DFT results

low-density a-InGaZnO₄ (ρ = 5.24 g/cm³), O atom (bonded to 3 In and 1 Zn; 3.74 Å from the defect) at interstitial H (charge -1; as a hydroxyl; nearest metals Zn at 2.7 Å, In at 2.8 Å, Ga at 2.8 Å, In at 3.0 Å and Zn at 3.1 Å) by HSE06 on r2SCAN geometries (remark: such values missed their lab check; a learned potential made the glass; metals trap two of the electrons, and in HSE06 such forms are almost never as stable as charge +1; includes a lasting rearrangement of the glass) -> oxygen-17 quadrupolar coupling C_Q 3.23 MHz
pyridine adsorbed on bare rutile TiO2(110), undissociated, 0.87 molecules/nm² by r2SCAN+rVV10 (remark: depends on the slab's thickness) -> adsorption energy (negative if bound) -1.52 eV
gas-phase dissociative ionization e⁻ + TaCl2(OEt) → TaCl(OEt) + Cl⁺ + 2 e⁻ by B2GP-PLYP-D3(BJ)//ωB97X-D3(BJ) (remark: not checked against measurements; a ground state's spin is unsure) -> thermochemical threshold E_th(0 K) 17.65 eV
non-crystalline SiO₂ carrying 4.1 Si-CH₃ terminations per nm² of surface, Al atom (bonded to 3 C, and to O of the surface) of intact adsorbed AlMe3, coverage 0.69 × 10¹⁴ cm⁻² by PBEsol ΔSCF on r2SCAN+rVV10 geometries (remark: not checked against measurements; one small patch, and a learned potential made the glass; at best metastable, as a reacted form is lower) -> E_B(Al 2p3/2) − E_B(Al 2p3/2, Al bonded to 3 C in gaseous AlMe3) -2.11 eV
Gd-doped m-HfO₂ (P21/c), 12.5 cat% Gd, with 3.12% compensating O vacancies, unstressed, disorder represented by a single Hf₂₈Gd₄O₆₂ quasirandom cell by hybrid DFT (HSE06) (remark: not checked against measurements) -> mean optical dielectric constant 4.18
monoclinic zirconium oxide [P2₁/c], O interstitial, charge -1, spin 1/2, about C1 symmetry, nucleus: Zr with 8 O at 2.06 to 2.37 Å, 2.36 Å from the atom with the most spin by hybrid DFT (HSE06) (remark: this charge is never the stable one; the isotropic part is numerically unsure by about 3 MHz; the isotropic part lacks core polarization) -> ⁹¹Zr isotropic hyperfine coupling constant 4.26 MHz
zero-bias MIM junction of FE Hf₀.₅Zr₀.₅O₂(001) (Pca2_1) with Mo(110) on both sides, 8 cation planes thick, ordered alloy, bcc Mo strained to fit the film, abrupt single-domain model, polarization counted from cubic fluorite, with Nb in place of all the outermost cations and 1/2 O added for each outermost cation at its top interface, polarized toward the top interface by r2SCAN+rVV10 (remark: not checked against measurements) -> E_z in the film (+z along the out-of-plane polarization) -0.2 MV/cm
Rh2Si [Pnma], (001) surface, outer planes as cut: Rh/Si/Rh/Rh at depths of 0.0/0.3/0.9/1.7 Å, axes: 5.5 × 3.9 × 7.4 Å by r2SCAN+rVV10//rev-vdW-DF2 (remark: not checked against measurements) -> E_vac − E_F 4.81 eV
ditantalum nitride [P3̄1m], one F atom captured by the Ta monovacancy, F coordinated by 3 Ta and 3 N, vacancy formation energy included, F from HF releasing H₂, removed Ta referenced to elemental Ta by RPBE on rescaled r2SCAN geometries (remark: not checked against measurements) -> E_sol (no ZPE) 2.65 eV, solution energy with zero-point vibrational energy (ZPVE) evaluated at the r2SCAN level 2.61 eV
antipolar Pbca phase of Hf₀.₅Zr₀.₅O₂ with Al substituted on 6.25% of the cation sites and 1.56% of the O sites vacant for charge compensation, coherent with the (001) plane of the polar phase at -3% biaxial strain, in its own most stable orientation, one SQS supercell (Hf₁₅Zr₁₅Al₂O₆₃) by DFT (LDA) (remark: not checked against measurements) -> shortest pseudocubic lattice parameter 4.828 Å, pseudocubic lattice parameter b_pc, with a_pc ≤ b_pc ≤ c_pc 5.023 Å, maximum pseudocubic lattice parameter 5.215 Å
face-centred cubic Rh(001) / Cl / face-centred cubic Rh(001) stack with Cl at 6.9 × 10¹⁴ cm⁻², bottom-to-top order, close-packed directions parallel by DFT (r2SCAN) (remark: this method missed its lab check; an idealized interface; the parted faces rebuild; it has moments that may be an artifact) -> smallest work of separation among the possible fracture planes 1.45 J m-2
Si(SH)₄ → Si(SH)₃ + SH (gas phase) by PBE0-D3(BJ)//ωB97X-D3(BJ) (remark: not checked against measurements) -> BDE at 0 K 3.60 eV
a-HfO₂ slab with 6.7 surface OH per nm², reaction O-H* + HfCp(NMe2)3 → O-Hf(C5H5)(NMe2)2* + HNMe2 (HfCp(NMe2)3 = (cyclopentadienyl)tris(dimethylamido)hafnium) at a full inhibitor layer of butylamine (bound by BuNH2 + OH* → C4H10N* + H2O; 4.2 per nm²), A = 1.19 nm² per cell by optB88-vdW//r2SCAN+rVV10 (remark: not checked against measurements; a spectator ligand has slipped on or left its metal; a surface atom is drawn up, over an unknown barrier; one patch of a glass that a learned potential made) -> adsorbed-product state energy with respect to the isolated reactants 1.73 eV
Ru(0001) with adsorbed BH₂OH by detailed balance with unit sticking on r2SCAN+rVV10//rev-vdW-DF2 (remark: the same calculation in rev-vdW-DF2 missed its lab check on binding energies) -> log10 k_des(200 °C) in s⁻¹ -9.4, log10 k_des(300 °C) in s⁻¹ -4.8, log10 k_des(400 °C) in s⁻¹ -1.5
Si-terminated HfSi(210) slab with CH₄ adsorbed (bulk axes b < c < a) by RPBE//rev-vdW-DF2 (remark: the same calculation in rev-vdW-DF2 missed its lab check) -> adsorption energy E_ads (negative = bound) 0.07 eV
methyl-terminated OSG (SiCOH) with Me/Si = 1.0 (Si₂₂C₂₂O₃₃H₆₆ cell), one Ne atom, closest guest–host pair Ne···H at 2.29 Å, in one cell's bottleneck centred 1.87 Å from the nearest atom of the glass without the guest by rev-vdW-DF2 on r2SCAN+rVV10 geometries (remark: not checked against measurements; the glass is a bond-switching model; the gas only turns or shifts at the saddle) -> bottleneck energy of the easiest permeation path through the glass, relative to the permeant in vacuum 0.09 eV, migration barrier from the lowest-energy site to the highest saddle point on the most favorable path through the glass 0.20 eV
zinc-blende GaSb [F-43m], Sn on Sb's site, with the pure elements as reservoirs by rev-vdW-DF2 with HSE06 band edges (remark: an unsure finite-size correction; not checked against measurements) -> ΔH_f (E_F = E_VBM + E_g/2) 0.39 eV, most stable charge state with the Fermi level at midgap -1 e
germanium [P6₃/mmc], embedded four-layer slab with cubic stacking on (0001), for the pair of bounding faces by DFT (r2SCAN) -> dilatation normal to the fault plane -0.092 Å
Sr-doped m-HfO₂ (P21/c), 3.12 cat% Sr, with 1.56% compensating O vacancies, coherent with the (001) plane of the polar phase at -1% biaxial strain, in its own most stable orientation, one SQS supercell (Hf₃₁SrO₆₃) by DFT-PBEsol (remark: not checked against measurements) -> shortest pseudocubic lattice parameter 4.973 Å, pseudocubic lattice parameter b_pc, with a_pc ≤ b_pc ≤ c_pc 5.188 Å, maximum pseudocubic lattice parameter 5.315 Å
amorphous indium gallium oxide with an atomic In:Ga ratio of 1:2, O atom (bonded to 2 In and 1 Ga; 3.65 Å from the defect) at interstitial H (charge -1; as a hydroxyl; nearest metals Ga at 2.5 Å, In at 2.6 Å, Ga at 2.7 Å, In at 2.7 Å and In at 3.5 Å) by DFT (r2SCAN) (remark: not checked against measurements; a learned potential made the glass; metals trap two of the electrons, and in HSE06 such forms are almost never as stable as charge +1; includes a lasting rearrangement of the glass; without the cell's charged background, about 0.2 eV higher per unit of positive charge; with the core hole its sign may differ) -> ΔE_B(O 1s, initial state) with respect to the pristine-film O average -0.45 eV, initial-state O 1s core-level binding energy shift relative to the same atom in the defect-free structure -0.01 eV
c-silicon, Rh on a lattice site, charge 0, spin 1/2, about C3v symmetry, nucleus: Si with 4 Si at 2.35 to 2.36 Å, 7.79 Å from the atom with the most spin, mean of 3 alike by DD-PBE0 on HSE06 geometries (remark: sensitive to the k-mesh; the isotropic part lacks core polarization) -> Fermi-contact hyperfine coupling a for silicon-29 -12.8 MHz, axial component b of the ²⁹Si hyperfine tensor (A∥ = a + 2b) -1.86 MHz
gas-phase dissociative ionization e⁻ + GeCl3(NEtMe) → GeCl3 + NEtMe⁺ (rearranged) + 2 e⁻ by PBE0-D3(BJ)//ωB97X-D3(BJ) (remark: not checked against measurements) -> thermochemical threshold E_th(0 K) 8.17 eV
gaseous Cu(CNMe), name: (methyl isocyanide)copper by binary-encounter-Bethe (BEB) theory on Hartree-Fock orbitals with an ωB97M-V threshold (remark: not checked against measurements; Hartree-Fock's electronic state may differ from DFT's) -> electron-impact total ionization cross section (TICS) at 50 eV 9.03 Å², electron-impact total ionization cross section (TICS) at 70 eV 9.50 Å², electron-impact total ionization cross section (TICS) at 100 eV 9.38 Å², electron-impact total ionization cross section (TICS) at 200 eV 7.96 Å², electron-impact total ionization cross section (TICS) at 500 eV 5.16 Å², electron-impact total ionization cross section (TICS) at 1000 eV 3.31 Å²
gas-phase reaction InMe2Cl + H2O → InMeCl(OH) + CH4 by ωB97M(2)//PBE0-D3(BJ) (remark: not checked against measurements; the barrier from the reactants' complex may be much higher) -> enthalpy of activation, ΔH‡, at T = 298 K for a single step, with separated reactants as the zero of enthalpy 59.7 kJ/mol
Zr3AlN [Cmcm], r2SCAN structure, axes a < c < b by PBEsol + Boltzmann transport with a constant mean free path (remark: not checked against measurements) -> Δρ_⊥/ρ_0 (orbital, averaged over three axes, Bλ = 100 T·nm) 1.3 %, Δρ_⊥/ρ_0 (orbital, averaged over three axes, Bλ = 1000 T·nm) 44 %, orbital Δρ/ρ (B ∥ I, three-axis average, Bℓ = 100 T nm) 0.57 %, orbital Δρ/ρ (B ∥ I, three-axis average, Bℓ = 1000 T nm) 15 %
clean RuAl(110), N atom (in N2; bonded to N) of reacted N2O (split into N2 (on Ru) and O (on Al and Ru)), coverage 1.00 × 10¹⁴ cm⁻² by PBEsol ΔSCF on r2SCAN+rVV10 geometries (remark: not checked against measurements; other products may be lower) -> core-level N 1s binding-energy shift (relative to N bonded to N and O in gaseous N2O, after adding the adsorbate-free surface's work function) -8.98 eV
titanium trialuminide [I4/mmm], (213) face, outer planes as cut: Al/Al/Ti/Al at depths of 0.0/0.4/0.7/1.1 Å, axes: 3.8 × 3.8 × 8.6 Å by r2SCAN+rVV10//rev-vdW-DF2 (remark: not checked against measurements) -> E_vac − E_F 4.09 eV
NH adsorbed on Cu(111) by RPBE//rev-vdW-DF2 (remark: the same calculation in rev-vdW-DF2 missed its lab check) -> E_form using NH₃ gas and H₂ gas as references 1.18 eV
F_O in amorphous In-Ga-Zn-O (In:Ga:Zn = 5:1:6), at an O site with original In–O bond lengths of 2.14, 2.20 and 2.21 Å by hybrid DFT (HSE06) (remark: a learned potential made the glass; not checked against measurements; one site in one model; includes a lasting rearrangement of the glass) -> charge-state transition level (+1/-1) under the CBM -0.81 eV
zinc-blende boron phosphide [F4̄3m], Cl dopant on a P site, in the q = +2 charge state by DFT-PBEsol (remark: from a small supercell, whose images affect the defect strongly) -> radial distance R of the 4 nearest B atoms from Cl 2.15 Å, Cl–B bond-stretching stiffness for each of the 4 B atoms closest to Cl -1.6 eV/Å²
pristine W(110), isopropoxodimethylaluminium adsorbed on a full inhibitor layer of butanethiol (bound by BuSH → C4H9* + S* + ½ H2; 2.7 per nm²), 1.48 nm² slab cell, gas phase at 10 Pa by transition-state theory on rev-vdW-DF2//r2SCAN+rVV10 (remark: not checked against measurements; with estimated vibrations) -> log10 of the equilibrium fractional coverage by the intact molecule at 250 °C, ignoring reactions -10.0
gaseous MoCl4Br⁺, cation of: bromotetrachloromolybdenum by ωB97M-V//ωB97X-D3(BJ) -> spin degeneracy of the electronic ground state 1